{"formula": "ordered CdS0.5Te0.5", "sg": "P3m1", "xc": "PET-OMAD-S (machine-learned potential)", "C44 [GPa]": 8.65, "Poisson's ratio from the Hill-averaged bulk and shear moduli": 0.384, "polycrystalline longitudinal sound velocity [km/s]": 3.407, "shear sound speed (polycrystalline) [km/s]": 1.480, "Debye temperature (elastic) [K]": 161.5}
{"formula": "BaLiCuSi", "sg": "R3m", "xc": "PET-MAD-S 1.6 (machine-learned potential)", "C44 [GPa]": 11.71, "Poisson's ratio from the Hill-averaged bulk and shear moduli": 0.261, "polycrystalline longitudinal sound velocity [km/s]": 4.022, "shear sound speed (polycrystalline) [km/s]": 2.288, "Debye temperature (elastic) [K]": 269.3}
{"formula": "PdNi2Tl", "sg": "P4/mmm", "xc": "MACE-MPA-0 (machine-learned potential)", "C44 [GPa]": 66.83, "Poisson's ratio from the Hill-averaged bulk and shear moduli": 0.331, "polycrystalline longitudinal sound velocity [km/s]": 3.932, "shear sound speed (polycrystalline) [km/s]": 1.977, "Debye temperature (elastic) [K]": 268.5}
{"formula": "CaMg2NAs", "sg": "P4/mmm", "xc": "PET-OMat-S+D3(BJ) (machine-learned potential)", "C44 [GPa]": 55.12, "Poisson's ratio from the Hill-averaged bulk and shear moduli": 0.187, "polycrystalline longitudinal sound velocity [km/s]": 6.838, "shear sound speed (polycrystalline) [km/s]": 4.244, "Debye temperature (elastic) [K]": 544.6}
{"formula": "In7P3As3Sb", "sg": "R3m", "xc": "PET-MAD-S 1.6 (machine-learned potential)", "C44 [GPa]": 22.37, "Poisson's ratio from the Hill-averaged bulk and shear moduli": 0.306, "HV (empirical estimate) [GPa]": 3.830, "polycrystalline longitudinal sound velocity [km/s]": 4.159, "shear sound speed (polycrystalline) [km/s]": 2.198, "Debye temperature (elastic) [K]": 240.7}
{"formula": "Zr5Cd", "sg": "P4/mmm", "xc": "PET-MAD-S 1.6 (machine-learned potential)", "C44 [GPa]": 50.20, "Poisson's ratio from the Hill-averaged bulk and shear moduli": 0.357, "polycrystalline longitudinal sound velocity [km/s]": 3.925, "shear sound speed (polycrystalline) [km/s]": 1.849, "Debye temperature (elastic) [K]": 218.3}
{"formula": "Sc2Au4ZnGa", "sg": "P4/mmm", "xc": "MACE-MPA-0 (machine-learned potential)", "C44 [GPa]": 29.03, "Poisson's ratio from the Hill-averaged bulk and shear moduli": 0.413, "polycrystalline longitudinal sound velocity [km/s]": 3.220, "shear sound speed (polycrystalline) [km/s]": 1.240, "Debye temperature (elastic) [K]": 159.6}
{"formula": "SrRuZnH6", "sg": "R3m", "xc": "PET-OMat-S+D3(BJ) (machine-learned potential)", "C44 [GPa]": 2.53, "Poisson's ratio from the Hill-averaged bulk and shear moduli": 0.379}
{"formula": "VTaMoRu", "sg": "P4mm", "xc": "SevenNet-l3i5 (machine-learned potential)", "C44 [GPa]": 60.87, "Poisson's ratio from the Hill-averaged bulk and shear moduli": 0.397, "polycrystalline longitudinal sound velocity [km/s]": 5.400, "shear sound speed (polycrystalline) [km/s]": 2.236, "Debye temperature (elastic) [K]": 302.5}
{"formula": "LiCd2AlSe4", "sg": "I-4", "xc": "SevenNet-l3i5 (machine-learned potential)", "C44 [GPa]": 19.07, "Poisson's ratio from the Hill-averaged bulk and shear moduli": 0.329, "polycrystalline longitudinal sound velocity [km/s]": 3.540, "shear sound speed (polycrystalline) [km/s]": 1.789, "Debye temperature (elastic) [K]": 200.0}
{"formula": "Hf3NbC2N2", "sg": "P-6m2", "xc": "SevenNet-l3i5 (machine-learned potential)", "C44 [GPa]": 107.7, "Poisson's ratio from the Hill-averaged bulk and shear moduli": 0.280, "polycrystalline longitudinal sound velocity [km/s]": 5.856, "shear sound speed (polycrystalline) [km/s]": 3.238, "Debye temperature (elastic) [K]": 468.2}
{"formula": "LiCaScF6", "sg": "P3", "xc": "PET-MAD-S 1.6 (machine-learned potential)", "C44 [GPa]": 62.68, "Poisson's ratio from the Hill-averaged bulk and shear moduli": 0.290, "polycrystalline longitudinal sound velocity [km/s]": 6.588, "shear sound speed (polycrystalline) [km/s]": 3.584, "Debye temperature (elastic) [K]": 543.6}
{"formula": "SnGeBi2S5", "sg": "R3m", "xc": "r2SCAN+rVV10", "C44 [GPa]": 15.80, "Poisson's ratio from the Hill-averaged bulk and shear moduli": 0.299}
{"formula": "CaAl2Se4", "sg": "I-4", "xc": "PET-OMat-S (machine-learned potential)", "C44 [GPa]": 15.57, "Poisson's ratio from the Hill-averaged bulk and shear moduli": 0.319, "polycrystalline longitudinal sound velocity [km/s]": 3.055, "shear sound speed (polycrystalline) [km/s]": 1.576, "Debye temperature (elastic) [K]": 173.2}
{"formula": "BaGaAlS4", "sg": "P4/nbm", "xc": "PET-MAD-S 1.6 (machine-learned potential)", "C44 [GPa]": 17.96, "Poisson's ratio from the Hill-averaged bulk and shear moduli": 0.258, "polycrystalline longitudinal sound velocity [km/s]": 4.269, "shear sound speed (polycrystalline) [km/s]": 2.438, "Debye temperature (elastic) [K]": 272.1}
{"formula": "MgTaIr2", "sg": "P4/mmm", "xc": "SevenNet-l3i5 (machine-learned potential)", "C44 [GPa]": 56.32, "Poisson's ratio from the Hill-averaged bulk and shear moduli": 0.336, "polycrystalline longitudinal sound velocity [km/s]": 3.963, "shear sound speed (polycrystalline) [km/s]": 1.972, "Debye temperature (elastic) [K]": 259.5}